Task: estimate the DFT (PBEsol) result for the band of the Si-Cl stretch of Cl bonded to Si (one mode per cell) at the reacting site after the step N-H* + SiMe3Cl → N-SiMe2Cl* + CH4 on β-Si3N4(0001) with 6.0 NH2 and 6.0 NH per nm² (1.5 nm² cell) (remark: such values missed their lab check in r2SCAN+rVV10; the product may have lower forms; less sure, as it couples to atoms that were held).
Answer: harmonic wavenumber 445 cm-1

Task: estimate the rev-vdW-DF2 result for the band of the O-H stretch of weakly hydrogen-bonded OH bonded to Ga and Si (one mode per cell) at the reacting site before the step Ga-O-H* + HfCl4 → Ga-O-HfCl3* + HCl (earlier: GaMe3 binds at O-H and loses Me as CH4, then H2O replaces the grafted group's Me with OH, releasing CH4 (twice)) on α-cristobalite SiO2(101) with 4.9 single silanols per nm² (1.6 nm² cell) (remark: such values missed their lab check in r2SCAN+rVV10).
Answer: harmonic wavenumber 3397 cm-1

Q: What does rev-vdW-DF2 give for the band of the antisymmetric C-H stretch of CH3 bonded to Al (2 modes per cell) at the reacting site after the step AlHMe2 → AlMe2* + H* on Mo(110) (clean) (computational cell 1.1 nm² in area) (remark: such values missed their lab check in r2SCAN+rVV10; the product may have lower forms)?
A: The harmonic wavenumber (intensity-weighted mean) is 3014 cm-1.

Task: estimate the r2SCAN+rVV10 result for the band of the O-H stretch of hydrogen-bonded OH bonded to two Al (one mode per cell) at the reacting site after the step O-H* + Ru(EtCp)2 → O-Ru(EtCp)* + EtCpH on hydroxylated α-Al2O3(0001), with 15.3 bridging OH per nm² (1.4 nm² cell) (remark: such values missed their lab check in r2SCAN+rVV10; the product may have lower forms).
Answer: harmonic wavenumber 3751 cm-1 and harmonic wavenumber with D in place of H 2729 cm-1